[r²SCAN+rVV10//rev-vdW-DF2] an adlayer of NH on Al/Cu-terminated θ-CuAl2(101), 1.41 nm² cell (remark: not checked against measurements): adlayer formation energy per adsorbate at 0.7/nm², with gaseous NH₃ and H₂ as reference states = -0.66 eV, adlayer formation energy per adsorbate at 4.3/nm², with gaseous NH₃ and H₂ as reference states = -0.96 eV, adlayer formation energy per adsorbate at 6.4/nm², with gaseous NH₃ and H₂ as reference states = -0.88 eV, adlayer formation energy per adsorbate at 8.5/nm², with gaseous NH₃ and H₂ as reference states = -0.84 eV
[RPBE//rev-vdW-DF2] an adlayer of atomic N on Ir(100), 1.19 nm² cell: E_f per adsorbate at 0.8 nm⁻² (average, referenced to N₂(g)) = 0.23 eV, E_f per adsorbate at 5.0 nm⁻² (average, referenced to N₂(g)) = 0.16 eV, E_f per adsorbate at 6.7 nm⁻² (average, referenced to N₂(g)) = 0.19 eV
[RPBE//rev-vdW-DF2] adlayer of EtCp on Al-terminated NiAl(100), in-plane cell area 1.0 nm² (remark: not checked against measurements): adlayer formation energy per adsorbate at 1.0/nm², with gaseous CH₄ and H₂ as reference states = 6.82 eV, adlayer formation energy per adsorbate at 2.0/nm², with gaseous CH₄ and H₂ as reference states = 7.10 eV, adlayer formation energy per adsorbate at 3.0/nm², with gaseous CH₄ and H₂ as reference states = 7.47 eV, adlayer formation energy per adsorbate at 4.0/nm², with gaseous CH₄ and H₂ as reference states = 8.08 eV
[optB88-vdW//rev-vdW-DF2] an adlayer of SiH on Rh(100), 1.16 nm² cell: adlayer formation energy per adsorbate at 0.9/nm², with gaseous SiH₄ and H₂ as reference states = -2.41 eV, adlayer formation energy per adsorbate at 5.2/nm², with gaseous SiH₄ and H₂ as reference states = -2.51 eV, adlayer formation energy per adsorbate at 7.7/nm², with gaseous SiH₄ and H₂ as reference states = -2.46 eV, adlayer formation energy per adsorbate at 10.3/nm², with gaseous SiH₄ and H₂ as reference states = -2.26 eV, adlayer formation energy per adsorbate at 12.0/nm², with gaseous SiH₄ and H₂ as reference states = -2.03 eV, adlayer formation energy per adsorbate at 13.8/nm², with gaseous SiH₄ and H₂ as reference states = -1.79 eV
[optB88-vdW//rev-vdW-DF2] NH₂ adlayer on the Si/Ti-terminated Ti₅Si₃(0001) surface, in-plane cell area 1.44 nm² (remark: not checked against measurements; the surface itself rearranges; the program warned about an electronic state): adlayer formation energy per adsorbate at 12.5/nm², with gaseous NH₃ and H₂ as reference states = -0.44 eV
[optB88-vdW//rev-vdW-DF2] CHC adlayer on Al-terminated Ni₂Al₃(101̄1), in-plane cell area 1.21 nm² (remark: not checked against measurements; the surface itself rearranges; at best metastable in rev-vdW-DF2): adlayer formation energy per adsorbate at 9.1/nm², with gaseous CH₄ and H₂ as reference states = 3.45 eV, adlayer formation energy per adsorbate at 10.8/nm², with gaseous CH₄ and H₂ as reference states = 3.72 eV
[RPBE//rev-vdW-DF2] atomic-Zr-covered Al-terminated D023-ZrAl₃(110) surface, in-plane cell area 1.47 nm² (remark: not checked against measurements; lies above a mixture of thinner and denser layers in rev-vdW-DF2): E_form per adsorbate (mean, 2.7 nm⁻², μ_Zr = bulk Zr) = 0.24 eV, E_form per adsorbate (mean, 4.1 nm⁻², μ_Zr = bulk Zr) = 0.16 eV, E_form per adsorbate (mean, 5.4 nm⁻², μ_Zr = bulk Zr) = 0.15 eV, E_form per adsorbate (mean, 6.8 nm⁻², μ_Zr = bulk Zr) = 0.14 eV, E_form per adsorbate (mean, 8.2 nm⁻², μ_Zr = bulk Zr) = 0.08 eV
[optB88-vdW//rev-vdW-DF2] adlayer of atomic Al on Al/Cu-terminated η2-CuAl(001) (axes b < c < a), in-plane cell area 1.23 nm² (remark: not checked against measurements): E_form per adsorbate (mean, 0.8 nm⁻², μ_Al = bulk Al) = 0.03 eV, E_form per adsorbate (mean, 2.4 nm⁻², μ_Al = bulk Al) = -0.08 eV, E_form per adsorbate (mean, 4.1 nm⁻², μ_Al = bulk Al) = -0.07 eV, E_form per adsorbate (mean, 6.5 nm⁻², μ_Al = bulk Al) = -0.07 eV, E_form per adsorbate (mean, 8.1 nm⁻², μ_Al = bulk Al) = -0.06 eV, E_form per adsorbate (mean, 10.6 nm⁻², μ_Al = bulk Al) = -0.06 eV